DFT results

T-phase (P42/nmc) HfO2 (101) film with 5 layers of metal ions and vacuum on both sides, indexed on a 3.6 × 3.6 × 5.2 Å cell, in-plane lattice relaxed, with areas as cut, bare by r²SCAN+rVV10 (remark: not checked against measurements; the film left that phase as it relaxed, and what it became depends on the search) => lower principal in-plane strain from the bulk's lattice (positive if tensile) -9.10 %, higher principal in-plane strain from the bulk's lattice (positive if tensile) -5.49 %, energy gained by relaxing the in-plane lattice 127.2 meV per cation
a free-standing (101) film of 8 cation layers cut from polar orthorhombic (Pca21) Hf0.5Zr0.5O2, polar axis c, Hf and Zr in alternate planes, in-plane lattice relaxed, with areas as cut, with 1 × (OH⁻ added on the positive face and H⁺ added on the negative face) per 37 Å² cell by r²SCAN+rVV10 (remark: not checked against measurements) => lower principal in-plane strain from the bulk's lattice (positive if tensile) -2.96 %, higher principal in-plane strain from the bulk's lattice (positive if tensile) 0.90 %, energy gained by relaxing the in-plane lattice 25.5 meV per cation